r2SCAN meta-GGA run on Fe₂Ba₂OS₂F₂ (#139), neutral S vacancy (VS), 36-atom cell finished: average outward relaxation of the first-neighbor shell around the defect = 0.194 Å, largest atomic shift in the host crystal = 0.296 Å
HSE06 hybrid DFT run on Al6P3AsSb2 (Pm), neutral Sb vacancy (site 2 of 2), 24-atom cell finished: calculated largest gap near E_F = 0.471 eV, calculated energy separation between the highest filled and lowest empty states = 0.471 eV, total magnetization of the cell = 1 μ_B, largest atomic spin magnetic moment = 0.062 μ_B
r2SCAN meta-GGA run on HfPtPb intermetallic, (110) slab, about 11 Å thick, with Ge for the outermost Pb finished: WF = 4.1 eV
vdW-DF2 run on Ba6PdAu2Ag (R3), neutral Ba vacancy (site 2 of 2), 30-atom cell finished: electronic DOS in a window of about ±0.4 eV centered on the Fermi energy = 0.617 states/eV per atom
r2SCAN meta-GGA run on scandium palladium phosphide ScPdP (#62), (001) surface, 11.2 Å film finished: surface energy per unit area = 1.9 J/m²
GGA-PBEsol run on CsAuF6 (R-3m), (11-20) surface, 4.0 Å film finished: E_vac − E_CBM = 6.2 eV
HSE06 hybrid DFT run on Hf5Ti3Mo6 (Pm) (remark: doubtful: it includes the strain energy of another functional's geometry) finished: formation energy per atom = 0.1 eV/atom
PBEsol+SOC run on calcium manganese fluoride CaMnF₆ (#225), Na at the Ca position (NaCa), 1 in 4 finished: total magnetization of the cell = 11 μ_B, largest atomic spin magnetic moment = 2.668 μ_B, largest absolute orbital contribution to an atom's magnetic moment = 0.119 μ_B
r2SCAN meta-GGA run on lithium zinc silicide Li₂ZnSi (#216), (110) surface, 8.5 Å film (remark: doubtful: it includes the strain energy of another functional's geometry) finished: surface energy per unit area = 0.8 J/m²
GGA-PBEsol run on MgV4O8 (Pm), neutral Mg-on-V antisite (site 4 of 4), 26-atom cell (remark: doubtful: the average over energy may be far from the value at the Fermi level itself, and can even change the other way) finished: spin polarization P close to the Fermi level = 85.83 %
GGA-PBEsol run on TiMnRhGe, (110) film, about 13 Å thick, with Sn for the outermost Ge finished: calculated bandgap = 0.0 eV
PET-OMat-S (machine-learned potential) run on SrMgIn₃ intermetallic (#22) finished: G_H = 18.56 GPa, Young's modulus (Voigt–Reuss–Hill average) = 47.22 GPa, Poisson's ratio ν_H in the Hill approximation = 0.272, speed of sound (longitudinal, polycrystalline) = 3.357 km/s, v_t (polycrystal) = 1.879 km/s, Debye temperature from elastic wave velocities = 203.1 K
r2SCAN meta-GGA run on scheelite WCaO₄, (101) surface, 9.5 Å film finished: surface energy per unit area = 0.7 J/m²
HSE12 run on In2STe2 (Imm2), (100) surface, 6.5 Å film finished: E_vac − E_CBM = 3.8 eV
OFR2 run on BaCuAlSi2 (I-4m2) finished: electronic DOS in a window of about ±0.4 eV centered on the Fermi energy = 0.243 states/eV per atom
SCAN+rVV10 run on TeSe₂ (#5), two-dimensional crystal, 2 layers finished: cleavage energy E_cl = 0.3 J/m²